When a Ga atom (bonded to 4 O at 1.82 to 1.87 Å) in amorphous In-Ga-Zn-O (In:Ga:Zn = 1:3:2) (defect-free, melt-quenched sample 5) is calculated with HSE06 on r²SCAN geometries (remark: such values missed their lab check; a learned potential made the glass), the C_Q (e²qQ/h) of ⁷¹Ga is 15.2 MHz.
We ran r²SCAN+rVV10 on the reaction Zr(NMe2)2* + F* + HNMe2(g) → Zr(NMe2)3* + HF(g) at a top Zr atom (originally bonded to already come out onto the surface, 6.4 Å from its site, and has 6 F) on F-covered monoclinic ZrO₂(1̄11), 18.0 F atoms/nm² (on a reconstructed surface, cell area 1.33 nm²) (remark: not checked against measurements; includes a rearrangement of the surface; the surface has many rebuilt forms, and lower ones may exist; the surface is metastable, as it has a lower form) and found that its ΔE_uptake of the ligand is 1.64 eV.
We ran HSE06 (partly with r²SCAN force constants) + T-matrix and Boltzmann transport on interstitial O in AlSb (F-43m) (charge -2, no free-carrier scattering) (remark: the same calculation in r2SCAN missed its lab check on dopants that give free carriers; the defect's scattering is probably a little low) and found that its κ_lat(300 K) at a defect concentration of 1×10¹⁷ cm⁻³ is 68.1 W/(m·K), its lattice thermal conductivity (LTC) with 1 × 10^18 defects/cm^3 at room temperature is 64.4 W/(m·K), its lattice thermal conductivity κl (300 K, 1e19 defects/cm³) is 46.0 W/(m·K), its 300 K lattice thermal conductivity at a defect density of 1E20 cm-3 is 19.7 W/(m·K) and its phonon heat conductivity for 1 × 10²¹ defects per cubic centimeter at room temperature is 7.12 W/(m·K).
When MoO2Br2 adsorbed on bare C54 TiSi₂(001) surface (10 Pa gas pressure, 1.57 nm² cell) is calculated with transition-state theory on r²SCAN+rVV10 (remark: not checked against measurements; includes a rearrangement of the surface; the slab has a lower form), the common logarithm of the fraction of sites occupied by the intact molecule at equilibrium at 250 °C, disregarding reactions is 0.0.
When Mn on Ru's site at the top of the slip by 1/3[-12-10] on (10-10) in Ru (P63/mmc) is calculated with r²SCAN, the net atomic charge of Mn from Bader analysis, site nearest the fault plane is 0.74 e, the shortest interatomic distance from Mn at the site adjacent to the fault plane (closest site) is 2.536 Å, the net atomic charge of Mn from Bader analysis, far from the fault is 0.69 e, the distance between Mn and its closest neighboring atom, far from the fault is 2.644 Å and the relaxation volume at a bulk-like site far from the fault plane is -0.3 Å^3.
When gaseous RuH2(CO)3 (name: tricarbonyldihydridoruthenium) is calculated with r²SCAN-D4//ωB97X-D3(BJ) (remark: not checked against measurements), the vertical ionization potential is 9.50 eV, the adiabatic ionisation potential (AIP) for forming the rearranged cation is 8.07 eV, the vertical first electron affinity is 1.53 eV, the electron affinity E(optimized neutral) − E(optimized anion) is 1.88 eV and the E(neutral) − E(anion) at the anion's equilibrium geometry is 2.04 eV.
We ran B2GP-PLYP-D3(BJ)//ωB97X-D3(BJ) on the gas-phase dissociation HfF4(OMe2) → HfF4 + Me2O (remark: not checked against measurements) and found that its bond dissociation energy (BDE) at 0 K is 0.98 eV.
When polar orthorhombic Hf₀.₅Zr₀.₅O₂ (space group 29) with a cation-site Ge fraction of 6.25% (Hf₁₅Zr₁₅Ge₂O₆₄ SQS (one configuration), (001) film, in-plane strain 0% biaxial, single domain, long axis labelled 1, polarization axis labelled 3 with its sense taken from the fluorite parent) is calculated with LDA (remark: not checked against measurements), the elastic constant C11 is 360 GPa, the elastic constant C22 is 393 GPa, the elastic constant C33 is 391 GPa, the elastic constant C23 is 139 GPa, the elastic constant C13 is 117 GPa and the elastic constant C12 is 145 GPa.
We ran r²SCAN on P_Al at the NiAl(110)//Ru(0001) CSL interface (substituting on the most open Al site, one solute atom per 0.93 nm², matched at 8:15 surface cells, rotated by 30°, Ru strained by -0.2% and -2.2%) (remark: not checked against measurements; an idealized interface, with no sites tried inside the Ru) and found that its solute segregation energy, referenced to a substitutional site in bulk NiAl (negative values favour segregation) is -0.67 eV.
When one impact of a neutral 5 eV H atom on clean (110) surface of tungsten (θi = 0° from the normal, aim point 0.1 Å off the topmost W, impact parameter b = 0.10 Å (top W) and 1.48 Å (W, 2.1 Å deep), T_slab = 0 K, depth = 0 at the topmost host atom, positive downward) is calculated with r²SCAN molecular dynamics (remark: one trajectory, not a mean; leaves out the loss to the electrons, which may be larger), the ΔPE at 0.3 fs is -0.41 eV, the ΔPE at 2.2 fs is -1.64 eV, the ΔPE at 3.9 fs is -2.11 eV, the ΔPE at 5.9 fs is 5.02 eV, the ΔPE at 6.8 fs is 1.29 eV and the ΔPE at 8.7 fs is -2.23 eV.
We ran r²SCAN+SOC + Boltzmann transport with a constant mean free path on the cesium mercury bromide CsHgBr₃ (Pm3̄m) (r2SCAN-optimized geometry) (remark: not checked against measurements; without dispersion, so weakly bound layers or chains may lie too far apart) and found that its transverse orbital magnetoresistance Δρ/ρ at Bλ = 100 T nm (averaged over three axes) is 2.9 %, its transverse orbital magnetoresistance Δρ/ρ at Bλ = 1000 T nm (averaged over three axes) is 81 %, its longitudinal orbital magnetoresistance Δρ/ρ at Bℓ = 100 T nm, averaged over three axes is 0.16 % and its longitudinal orbital magnetoresistance Δρ/ρ at Bℓ = 1000 T nm, averaged over three axes is 0.86 %.
We ran HSE06 (partly with r²SCAN force constants) + T-matrix and Boltzmann transport on interstitial N in diamond cubic Si (Fd-3m) (neutral, 1 unpaired electron, 1e20 defects/cm³) (remark: the same calculation in r2SCAN missed its lab check; leaves out scattering by the defect's spin or reorientation; from a small supercell, whose images affect the defect strongly) and found that its lattice contribution to thermal conductivity at room temperature including boundary scattering with Lb = 20 nm is 13.5 W/(m·K), its lattice contribution to thermal conductivity at room temperature including boundary scattering with Lb = 100 nm is 26.5 W/(m·K) and its lattice contribution to thermal conductivity at room temperature including boundary scattering with Lb = 1000 nm is 47.4 W/(m·K).
When a Ge vacancy next to the H interstitial in diamond-cubic Ge (Fd3̄m) (using measured cell parameters, net charge -1) is calculated with r²SCAN (remark: the ground state's spin is unsure), the avg. Bader charge (2 Ge sites, 3.9 Å from defect center) is -0.01 e, the avg. Bader charge (2 Ge sites, 4.0 Å from defect center) is -0.03 e, the net Bader charge of one germanium atom located 4.3 Å from the centre of the defect is -0.03 e, the net Bader charge of one germanium atom located 4.4 Å from the centre of the defect is -0.03 e and the net Bader charge of one germanium atom located 5.3 Å from the centre of the defect is -0.02 e.
When the C40 TaSi2(0001) / 7 atomic planes of Ta-terminated rock-salt TaN(111) / C40 TaSi2(0001) junction (films in order from the bottom, supercell of 3/7/3 surface cells, strained ≤ 0.4% to match, close-packed rows of each film at 17° then 17° to those of the film below) is calculated with r²SCAN (remark: an idealized interface), the bottom TaSi₂ net charge per area (Bader partitioning) is -3.0 e/nm², the net charge per unit area of the TaN from Bader analysis is 6.2 e/nm² and the net Bader charge per unit area of the upper TaSi₂ is -3.1 e/nm².
We ran LAK on r²SCAN geometries on a Zn atom (bonded to 5 O; 3.78 Å from the defect) at interstitial H (charge -1; as H on metal; nearest metals In at 1.8 Å, In at 2.0 Å, Ga at 3.0 Å, Ga at 3.0 Å and In at 3.1 Å) in amorphous InGaZnO₄ (remark: such values missed their lab check; a learned potential made the glass; usually not the lowest form at this charge; includes a lasting rearrangement of the glass) and found that its ⁶⁷Zn quadrupolar coupling constant C_Q is -20.7 MHz.
We ran rev-vdW-DF2//r²SCAN+rVV10 on the reaction [C2H3O2]* + Ru(acac)3 → acac* + [C2H3O2]Ru(acac)2 (Ru(acac)3 = tris(acetylacetonato)ruthenium) at a full inhibitor layer of acetic acid (bound by AcOH + OH* → C2H3O2* + H2O; 0.7 per nm²) on SiOCH, modeled as methylated amorphous SiO₂ with 2.8 Si-CH₃ and 1.4 OH per nm² (surface cell area 1.45 nm²) (remark: not checked against measurements; one patch of a glass that a learned potential made; the slab may have a lower form) and found that its ΔEr for non-interacting reactants going to non-interacting products is 0.58 eV.
When the O interstitial in Zr (P6₃/mmc) (at 1 bar O₂, assuming no compound formation) is calculated with PBEsol on rescaled r²SCAN geometries (remark: the same calculation in r2SCAN missed its lab check on heats of solution; beyond the dilute limit, so only a formal value), the log₁₀ solubility of O (O/host atomic ratio) at 100 °C is 73.1, the log₁₀ solubility of O (O/host atomic ratio) at 400 °C is 38.5 and the log₁₀ solubility of O (O/host atomic ratio) at 800 °C is 22.5.
We ran rev-vdW-DF2 on surface-bound MoO₂Br on (001)-oriented, Mo/N-terminated beta-phase Mo₂N (remark: this method missed its lab check on binding energies) and found that its harmonic Gibbs free energy of adsorption at 10 Pa and 200 °C is -3.94 eV, its harmonic Gibbs free energy of adsorption at 10 Pa and 300 °C is -3.63 eV and its harmonic Gibbs free energy of adsorption at 10 Pa and 400 °C is -3.33 eV.
We ran RPBE on rescaled r²SCAN geometries on a substrate-free layer, 1.06 nm thick, parallel to the (110) plane of Ir-Al compound IrAl (Pm3̄m) (5 layers of atoms, upper face decorated with ordered nitrogen adatoms (7.9 nm⁻²), J ∥ [11̄0], T = 300 K) (remark: not checked against measurements) and found that its G_ball/W is 5.60 G₀/nm, its conductance per unit cross-section in the ballistic limit is 0.405 ×10¹⁵ S/m², its conductance per unit cross section relative to bulk in the ballistic limit is 1.26, its (σ/τ)/(σ/τ)_bulk at equal constant τ is 0.898 and its fraction of the adsorbate-free film's ballistic conductance along the same lattice direction is 0.767.
When Hg at the Zr position in baddeleyite (ZrO₂) (total magnetic moment 1 μB for q = +1 and 0 μB for q = 0, metastable configuration at q = +1) is calculated with DD-r²SCAN (remark: the host also self-traps holes; such values missed their lab check), the vertical emission energy for radiative hole capture at charge state 0 is 0.39 eV and the E_abs for hole photoemission to the valence band from q = +1 (vertical) is 2.30 eV.
When solid Mn(CO)5I (molecular crystal, space group Cmcm, 2 formula units per primitive cell) is calculated with rev-vdW-DF2 (remark: this method missed its lab check on differences between like compounds; probably too high, as the crystal has no thermal expansion or disorder), the ΔS_sub(298 K, 1 bar) is 197 J/(mol K).
When wurtzite GaN doped with 8.33% B on the cation sites (single-domain, fully relaxed Ga₄₄B₄N₄₈ supercell, one special quasi-random structure) is calculated with r²SCAN+rVV10, the electronic (clamped-ion) part of the piezoelectric coefficient e33 is -0.87 C m⁻², the piezoelectric tensor component e33, internal-displacement contribution is 1.46 C m⁻² and the clamped-ion elastic constant C33 is 489 GPa.
When the reaction Ru(dmbd)(CO)3* → Ru(dmbd)(CO)2* + CO* on Al-terminated RuAl(100) (dmbd: 2,3-dimethylbutadiene) is calculated with harmonic transition-state theory on optB88-vdW//rev-vdW-DF2 (remark: the same calculation in rev-vdW-DF2 missed its lab check on barriers), the log₁₀ of the forward rate constant kf (s⁻¹) at 200 °C is 5.1, the log₁₀ of the forward rate constant kf (s⁻¹) at 300 °C is 6.4, the log₁₀ of the forward rate constant kf (s⁻¹) at 400 °C is 7.3, the common logarithm of the rate constant of the back reaction in s⁻¹ per site, at 300 °C and unit coverages is -4.7 and the base-10 logarithm of the reactive sticking coefficient at 300 °C is -0.9.
When Cl atom elimination from TaH₂Cl₃ upon gas-phase electron capture to leave the TaH₂Cl₂⁻ anion is calculated with PBE0-D3(BJ)//ωB97X-D3(BJ) (remark: not checked against measurements), the thermodynamic threshold (T = 0 K) is 2.81 eV.